Calculated properties

We ran DFT-HSE06 on the H<sub>i</sub> defect in BaLa<sub>2</sub>Sc<sub>2</sub>O<sub>7</sub> (P4<sub>2</sub>/mnm) and found that its transition level above valence band (+1/-1) is 3.25 eV and its transition level below conduction band (+1/-1) is 2.08 eV.

We ran r2SCAN+rVV10 with HSE06 band edges on the Sb<sub>Cu</sub> defect in chalcostibite copper antimony disulfide (Pnma) (in the growth that favours it most) (remark: further charges may be stable) and found that its formation energy with Fermi level at valence band top (charge +2) is 0.60 eV, its formation energy with Fermi level at valence band top (charge +1) is 1.71 eV and its formation energy with Fermi level at valence band top (charge 0) is 2.63 eV.

When the O<sub>F</sub> defect in BABF (P-62c) is calculated with r2SCAN with HSE06 band edges, the transition level above valence band (+1/0) is 1.66 eV, the transition level below conduction band (+1/0) is 6.64 eV, the transition level above valence band (0/-1) is 2.91 eV and the transition level below conduction band (0/-1) is 5.40 eV.

We ran r2SCAN+rVV10 with HSE06 band edges on the N<sub>S</sub> defect in AgScP<sub>2</sub>S<sub>6</sub> (P-31c) (in the growth that favours it most) (remark: further charges may be stable) and found that its formation energy with Fermi level at valence band top (charge 0) is 2.12 eV and its formation energy with Fermi level at valence band top (charge -1) is 2.98 eV.

When the Ta<sub>Mo</sub> defect in Mo<sub>2</sub>O<sub>4</sub>(P<sub>2</sub>O<sub>7</sub>) (Pnma) (site 4c at 0.25 0.25 0.48) is calculated with r2SCAN with HSE06 band edges (remark: further charges may be stable), the zero phonon line (electron capture at charge 0) is 2.37 eV, the relaxation energy (electron capture at charge 0) is 1.74 eV, the mean phonon energy (electron capture at charge 0) is 68 meV and the classical barrier to nonradiative capture (electron capture at charge 0) is 0.06 eV.

When interstitial H in ZnSnSb2 (I-42d) is calculated with r2SCAN+rVV10 with HSE06 band edges, the transition level above valence band (+1/-1) is 0.34 eV and the transition level below conduction band (+1/-1) is 0.23 eV.

We ran DFT-HSE06 on Mg on Cu's site in CuCdGaS3 (Cm) and found that its transition level above valence band (+1/0) is 1.39 eV and its transition level below conduction band (+1/0) is 0.02 eV.

We ran DFT-HSE06 on the Ga<sub>i</sub> defect in Ga<sub>2</sub>Si<sub>2</sub>O<sub>7</sub> (P2<sub>1</sub>/c) and found that its transition level above valence band (+3/+1) is 3.64 eV and its transition level below conduction band (+3/+1) is 2.19 eV.